Compound  Space group  Case  Functional  Remark  Mean bond length between the Na site and its 2 nearest neighbours [angstrom]
rhombohedral NaNCO  R-3  in the unit cell of AgNCO  DFT-r2SCAN  doubtful: two programs disagree under PBEsol  2.326